Simulation summary

an isolated pair of neutral V and Sr atoms, lowest electronic state found, head-on collision, by centre-of-mass energy / scalar-relativistic CCSD(T) (remark: not checked against measurements) / minimum interatomic separation R_min in a collision at 100 eV: 1.052 angstrom / minimum interatomic separation R_min in a collision at 300 eV: 0.811 angstrom / minimum interatomic separation R_min in a collision at 1000 eV: 0.571 angstrom / minimum interatomic separation R_min in a collision at 3000 eV: 0.3925 angstrom
free pair of neutral aluminum and krypton atoms, collision: head-on, energy: CM frame, electronic state: lowest found / scalar-relativistic CCSD(T) (remark: not checked against measurements) / minimum interatomic separation R_min in a collision at 1000 eV: 0.4966 angstrom / minimum interatomic separation R_min in a collision at 3000 eV: 0.3238 angstrom
free pair of neutral oxygen and strontium atoms, collision: head-on, energy: CM frame, electronic state: lowest found / scalar-relativistic Hartree-Fock (remark: not checked against measurements) / minimum interatomic separation R_min in a collision at 3000 eV: 0.2777 angstrom
free pair of neutral rhodium and hafnium atoms, collision: head-on, energy: CM frame, electronic state: lowest found / scalar-relativistic CCSD(T) (remark: not checked against measurements; less sure, as one determinant describes the pair poorly) / minimum interatomic separation R_min in a collision at 3000 eV: 0.526 angstrom